First-principles data

## bare cubic TaN(100), distorted versus amorphous SiO2 with 4.1 OH per nm², initial uptake of Mo(CO)6 with no inhibitor, under 10 Pa of precursor
transition-state theory on r²SCAN+rVV10 (no better than guessing on published processes) results
remark: this method missed its lab check on sticking probabilities; first steps on ideal surfaces, not a film's selectivity; one patch of a glass that a learned potential made; the slab has a lower form; this approach missed its lab check on selectivity; uptake on TaN(100) may be too high
log10 of the uptake rate on TaN(100) over that on SiO2 (150 °C): 9.9
log10 of the uptake rate on TaN(100) over that on SiO2 (250 °C): 8.8
log10 of the uptake rate on TaN(100) over that on SiO2 (350 °C): 8.1